Computed values

According to r2SCAN, monoclinic Au2CuSn3 [No. 8] has a formation energy of -0.09 eV/atom.
At the PBE level, a 2D form of Bi2Te3 shows an ionization energy of 5.43 eV.
According to rev-vdW-DF2, 2H-PbI2 (+1.5% equibiaxial strain in (0001)) has a total energy per atom referenced to zero strain of 1.467 meV per atom and a mean in-plane stress (negative in compression) of 0.363 GPa.
According to WC, spinel CdAl2S4 [Fd-3m] has a me* of 0.34 mₑ.
At the MACE-MPA-0 (machine-learned potential) level, a 2D form of CoC2N2S2 (+3% in-plane uniaxial strain perpendicular to the shortest lattice vector) (remark: without LO-TO splitting) shows a maximum zone-center phonon frequency (no LO-TO splitting) of 2068 cm⁻¹.
At the rSCAN level, monoclinic GaIn2BN4 [No. 8] shows a direction-averaged hole mass mh (harmonic mean) of 0.259 mₑ.
According to PBEsol, tetragonal Ti2Hf2VN5 [No. 107] has an atomic volume of 10.1 Å³ per atom.
According to r2SCAN, orthorhombic GaAlNSb [No. 25] (remark: without LO-TO splitting) has a maximum zone-center phonon frequency (no LO-TO splitting) of 728 cm⁻¹.